First-principles data

DFT (PBEsol) run on CsTlCu2Cl4(010) (space group I222, no. 23), film thickness 4.0 Å finished: surface energy = 0.1 J/m2
PET-OMat-S (machine-learned potential) run on Sc8Te (space group P-62m), (10-10) surface, 14.5 Å film finished: surface energy = 1.2 J/m2
DFT (PBEsol) run on BaCaBiBr(10-11) (space group R-3m, no. 166), film thickness 9.0 Å finished: surface energy = 0.5 J/m2
HSE06 hybrid DFT run on SrAl2Ge2O8(10-11) (space group P-3, no. 147), film thickness 11.9 Å finished: surface energy = 1.2 J/m2
r2SCAN meta-GGA run on Pb2SnSTe2 (space group P3m1), (11-20) surface, 6.6 Å film finished: surface energy = 0.4 J/m2
r2SCAN meta-GGA run on full-Heusler ScPd2Sn(110), film thickness 6.9 Å finished: surface energy = 1.2 J/m2
r2SCAN meta-GGA run on Ti4MoN4(101) (space group I4/m, no. 87), film thickness 10.7 Å finished: surface energy = 2.7 J/m2
MEAM (force field) run on Pt3Cu2(0001) (space group R-3m, no. 166), film thickness 10.8 Å finished: surface energy = 1.2 J/m2